With LDA, we obtain for CSi3 (R3m) a V/N of 14.1 Å³/atom. With PBE+D3(BJ), we obtain for ordered VW0.5Mo0.5S4 (Pmm2) ((010)-plane biaxial strain: -0.8%) a V/N of 16.6 Å³/atom. With PET-MAD-S 1.6 (machine-learned potential), we obtain for Ga2InAu3C3 (P-62m) a V/N of 16.1 Å³/atom. Calculations on wurtzite GaSb (P63mc) (+1.2% uniaxial strain along [11-20]) with SevenNet-l3i5 (machine-learned potential) yield a V/N of 30.0 Å³/atom.